Computed values

Calculations on polar o-HfO2 with 6.25% of the cations replaced by Sn (uniform switching through the tetragonal structure, (001) film, ε_biax = +2%, one quasirandom Hf30Sn2O64 cell) with r2SCAN (remark: not checked against measurements; the tetragonal structure is no minimum here, so the path may pass by others) yield an E_reversed − E_initial (dopants fixed in place) of 1.6 meV per formula unit and a switched charge density along c divided by two (P_s) of 39.7 μC/cm2.

Calculations on polar orthorhombic HfO2 (space group 29) with cation-site Sc at 6.25% and compensating O vacancies on 1.56% of the O sublattice (uniform switching through the tetragonal structure, (001) film, ε_biax = +3%, one quasirandom Hf30Sc2O63 cell) with r2SCAN+rVV10 (remark: not checked against measurements; the tetragonal structure is no minimum here, so the path may pass by others) yield an E_reversed − E_initial (dopants fixed in place) of 6.6 meV per formula unit and a switched charge density along c divided by two (P_s) of 38.8 μC/cm2.

Calculations on polar orthorhombic (Pca21) Hf0.25Zr0.75O2 with Ti on 3.12% of the cation sites (stress-free, one quasi-random Zr24Hf7TiO64 cell, uniform polarization reversal with the polar and spacer layers swapping roles) with r2SCAN+rVV10 (remark: not checked against measurements) yield an E_reversed − E_initial (dopants fixed in place) of 0.9 meV per formula unit and a switched charge density along c divided by two (P_s) of 53.3 μC/cm2.

Calculations on polar orthorhombic HfO2 (space group Pca2_1) with 6.25% of the cations replaced by Mg and 12.5% by Ta (stress-free, one SQS (Hf26Ta4Mg2O64), homogeneous switching, polar layers become spacers and spacers become polar) with LDA (remark: not checked against measurements) yield an E_reversed − E_initial (dopants fixed in place) of 1.4 meV per formula unit and a switched charge density along c divided by two (P_s) of 56.1 μC/cm2.

Calculations on polar orthorhombic HfO2 (space group Pca2_1) with 3.12% of the cations replaced by Ba and 6.25% by Nb (stress-free, one SQS (Hf29Nb2BaO64), homogeneous switching, polar layers become spacers and spacers become polar) with PBEsol (remark: not checked against measurements) yield an E_reversed − E_initial (dopants fixed in place) of -1.0 meV per formula unit and a switched charge density along c divided by two (P_s) of 54.2 μC/cm2.

Calculations on polar orthorhombic Hf0.5Zr0.5O2 (space group Pca2_1) with 6.25% of the cations replaced by Sr and 12.5% by Ta (stress-free, one SQS (Hf13Zr13Ta4Sr2O64), homogeneous switching, polar layers become spacers and spacers become polar) with r2SCAN (remark: not checked against measurements) yield an E_reversed − E_initial (dopants fixed in place) of 5.9 meV per formula unit and a switched charge density along c divided by two (P_s) of 47.8 μC/cm2.

With r2SCAN+rVV10, we obtain for polar orthorhombic (Pca21) Hf0.5Zr0.5O2 with Sn on 6.25% of the cation sites ((111) film at 0% biaxial strain, one quasi-random Hf15Zr15Sn2O64 cell, uniform polarization reversal with the polar and spacer layers swapping roles) (remark: not checked against measurements) an E_reversed − E_initial (dopants fixed in place) of 0.1 meV per formula unit, a switched charge density along c divided by two (P_s) of 52.1 μC/cm2 and a P_s along the film normal of 30.4 μC/cm2.

With r2SCAN+rVV10, we obtain for polar orthorhombic HfO2 (space group 29) with cation-site Be at 3.12% and compensating O vacancies on 1.56% of the O sublattice (uniform switching through the tetragonal structure, (001) film, ε_biax = +2%, one quasirandom Hf31BeO63 cell) (remark: not checked against measurements; the tetragonal structure is no minimum here, so the path may pass by others) an E_reversed − E_initial (dopants fixed in place) of 2.7 meV per formula unit and a switched charge density along c divided by two (P_s) of 42.5 μC/cm2.

Calculations on polar orthorhombic HfO2 (space group Pca2_1) with 6.25% of the cations replaced by La and 6.25% by Ta (uniform switching through the tetragonal structure, (001) film, ε_biax = +2%, one quasirandom Hf28La2Ta2O64 cell) with LDA (remark: not checked against measurements; the tetragonal structure is no minimum here, so the path may pass by others) yield an E_reversed − E_initial (dopants fixed in place) of -5.9 meV per formula unit and a switched charge density along c divided by two (P_s) of 48.1 μC/cm2.

Calculations on polar orthorhombic Hf0.5Zr0.5O2 (space group 29) with cation-site Zn at 3.12% and compensating O vacancies on 1.56% of the O sublattice (Zr16Hf15ZnO63 SQS (one configuration), (111) film strained biaxially by +2%, collective polarization reversal with role reversal of polar and spacer layers) with r2SCAN+rVV10 (remark: not checked against measurements) yield an E_reversed − E_initial (dopants fixed in place) of 10.5 meV per formula unit, a switched charge density along c divided by two (P_s) of 44.8 μC/cm2 and a P_s along the film normal of 25.5 μC/cm2.

Calculations on polar orthorhombic (Pca2_1) Hf0.5Zr0.5O2, Al on 3.12% of cation sites, Sc on 3.12% of cation sites, compensating O vacancies on 1.56% of O sites (stress-free, one SQS (Hf15Zr15AlScO63), homogeneous switching, polar layers become spacers and spacers become polar) with r2SCAN (remark: not checked against measurements) yield an E_reversed − E_initial (dopants fixed in place) of 20.6 meV per formula unit and a switched charge density along c divided by two (P_s) of 44.5 μC/cm2.

Calculations on polar orthorhombic Hf0.75Zr0.25O2 (space group 29) with cation-site Mg at 3.12% and compensating O vacancies on 1.56% of the O sublattice (stress-free, one SQS (Hf23Zr8MgO63), homogeneous switching, polar layers become spacers and spacers become polar) with r2SCAN (remark: not checked against measurements) yield an E_reversed − E_initial (dopants fixed in place) of 18.6 meV per formula unit and a switched charge density along c divided by two (P_s) of 48.5 μC/cm2.

With r2SCAN+rVV10, we obtain for polar orthorhombic (Pca21) HfO2 with Y on 6.25% of the cation sites and Ta on 6.25% of the cation sites ((001) film at +2% biaxial strain, one quasi-random Hf28Y2Ta2O64 cell, uniform polarization reversal through the tetragonal structure) (remark: not checked against measurements; the tetragonal structure is no minimum here, so the path may pass by others) an E_reversed − E_initial (dopants fixed in place) of -3.6 meV per formula unit and a switched charge density along c divided by two (P_s) of 45.4 μC/cm2.

Calculations on polar orthorhombic Hf0.5Zr0.5O2 (space group Pca2_1) with 3.12% of the cations replaced by Ca and 6.25% by Ta (stress-free, one SQS (Zr15Hf14Ta2CaO64), homogeneous switching, polar layers become spacers and spacers become polar) with PBEsol (remark: not checked against measurements) yield an E_reversed − E_initial (dopants fixed in place) of 0.5 meV per formula unit and a switched charge density along c divided by two (P_s) of 54.5 μC/cm2.

With r2SCAN, we obtain for polar orthorhombic HfO2 (space group Pca2_1) with 3.12% of the cations replaced by Ca and 6.25% by Nb (stress-free, one SQS (Hf29Nb2CaO64), homogeneous switching, polar layers become spacers and spacers become polar) (remark: not checked against measurements) an E_reversed − E_initial (dopants fixed in place) of -0.8 meV per formula unit and a switched charge density along c divided by two (P_s) of 52.3 μC/cm2.

With PBEsol, we obtain for polar orthorhombic (Pca21) HfO2 with Y on 6.25% of the cation sites and Nb on 6.25% of the cation sites ((001) film at 0% biaxial strain, one quasi-random Hf28Y2Nb2O64 cell, uniform polarization reversal with the polar and spacer layers swapping roles) (remark: not checked against measurements) an E_reversed − E_initial (dopants fixed in place) of -1.4 meV per formula unit and a switched charge density along c divided by two (P_s) of 54.0 μC/cm2.